Simulation summary

single Co adatom at a close-packed step of Rh(100)
functional: PBEsol
adsorption energy difference between the foot of the step and the terrace (step minus terrace, negative if the step is favored): -0.375 eV